{"formula": "TaNbCN", "sg": "R3m", "case": "Ti substitutional on Nb, 1 out of 7", "xc": "PBE", "cell parameter a [Å]": 3.146, "unit-cell edge length c [Å]": 15.46, "mean distance between the dopant and its 6 nearest neighbours [Å]": 2.214, "change in cell volume per atom [%]": -0.813}
{"formula": "Ba₄Nb₂O₉", "sg": "P6₃/m", "xc": "PBE", "remark": "doubtful: it includes the strain energy of another functional's geometry", "formation energy from the elements [eV atom⁻¹]": -3.07}
{"formula": "GeAsSe", "sg": "Pnna", "case": "2D form, number of layers: 1", "xc": "HSEsol", "E_vac − E_VBM [eV]": 6.30}
{"formula": "Zr4NbC3N2", "sg": "Imm2", "xc": "rSCAN", "density of states within about 0.4 eV of the Fermi energy [states/eV per atom]": 0.278}
{"formula": "MgZn₅S₃Te₃", "sg": "Pm", "case": "neutral Te-site vacancy (site 2 of 3), 24-atom supercell", "xc": "HSE06@PBE", "computed largest spacing between adjacent energy levels near the Fermi level [eV]": 1.834, "computed gap between the highest occupied and lowest unoccupied levels [eV]": 1.834}
{"formula": "HfSnSe4", "sg": "C2/m", "case": "sheet, 1 layer", "xc": "r²SCAN", "E_vac − E_VBM [eV]": 6.10}
{"formula": "Al₅Ga₃Te₄Se₄", "case": "neutral Ga on the Se site (site 1 of 3) in a sheet, 32-atom supercell", "xc": "PBEsol", "remark": "doubtful", "total spin magnetic moment of the cell [μ_B]": 0.333, "maximum local spin moment [μ_B]": 0.032}
{"formula": "InS", "sg": "C2/m", "case": "2D form, 2-layer slab", "measured": "bulk InS (β, orthorhombic, Pnnm): band gap 2.07 eV (indirect)", "xc": "HSE06@PBE", "computed band gap [eV]": 2.66}